{"compound": "Fe-Mn-Pt compound Fe5Mn3Pt2", "space_group": "R-3m", "method": "MACE-MPA-0 (machine-learned potential)", "mean atomic volume [Å^3/atom]": 12.8}
{"compound": "HZO (HfZrO4)", "space_group": "Pc", "system": "[010] axis strained uniaxially by +1.6%", "method": "PBEsol", "mean atomic volume [Å^3/atom]": 11.2}
{"compound": "CuMnSb", "space_group": "I-4m2", "method": "PBEsol", "mean atomic volume [Å^3/atom]": 17.8}
{"compound": "Cu6S3SeTe2", "space_group": "P3m1", "method": "PET-OMat-S (machine-learned potential)", "mean atomic volume [Å^3/atom]": 20.4}